crystal; symmetry; system; functional; formation energy [eV/atom]; expt.
Sr2NbO4; I4/mmm; -; DFT-r2SCAN; -3.04; -
ThRh3B; Pm-3m; -; DFT-r2SCAN; -0.93; -
HgSnBi2; Pmmn; -; r²SCAN+rVV10; 0.10; -
Cs2ZrCl6; Fm-3m; -; r²SCAN+rVV10; -2.40; formation enthalpy = -1992 kJ/mol (298 K)
SrTl; Pm-3m; -; r²SCAN+rVV10; -0.53; -
TaCo; R-3m; -; DFT-r2SCAN; -0.14; -
YRhO3; Pnma; -; r²SCAN+rVV10; -2.51; -
WMo7; R-3m; -; DFT-r2SCAN; 0.00; -
Ag3InGa2Se6; I-4; -; DFT-r2SCAN; -0.54; -
Zr8Ge7TcO32; C2; -; DFT-r2SCAN; -2.76; -
weberite-type Pr3NbO7; -; -; DFT-r2SCAN; -3.47; -
La24DyGa7O48; Cm; -; DFT-r2SCAN; -3.38; -
BiInO4; P2/c; -; DFT-HSE06; -1.09; -
BiSb3Se6; R3m; -; DFT-r2SCAN; -0.30; -
SrZrTeO6; P312; -; DFT-r2SCAN; -2.55; -
Y4CO3; P2/c; -; DFT-r2SCAN; -2.56; -
La8OsV7O32; P1; -; DFT-HSE06; -2.98; -
TlGe3SbTe5; R3m; -; DFT-HSE06; -0.12; -
CrGe15Te8Se8; P1; -; r²SCANh; -0.10; -
HfSe2S; P21/m; -; DFT-HSE06; -1.24; -
RbTlZrSe3; P21/m; -; r²SCAN+rVV10; -1.32; -
AlB2-type CrB2; P6/mmm; no spin; DFT-r2SCAN; -0.22; CrB2 (C32, hexagonal, P6/mmm): formation enthalpy = -31 kcal/mol
Mo4O4(PO4)5; Cc; -; r²SCAN+U; -2.19; -
BaNbS3; P63/mmc; -; r²SCAN+rVV10; -1.77; -
BiSc3Te2; C2/m; -; r²SCAN+rVV10; -1.16; -
Ga2SnTe; I-42d; -; HSEsol; -0.18; -
K2Sn2S3; I213; -; r²SCAN+rVV10; -0.91; -
Sc3CuAl3Ge2; P-62m; -; r²SCAN+rVV10; -0.70; -
Fe5RhAl6; P2/m; -; DFT-r2SCAN; -0.35; -
Cu2HgGeTeSe3; Cm; -; DFT-r2SCAN; -0.25; -
ZnMnTeO6; P-31c; -; DFT-r2SCAN; -1.52; -
α-Cu3V2O8; P-1; -; r²SCAN+U+rVV10; -1.62; -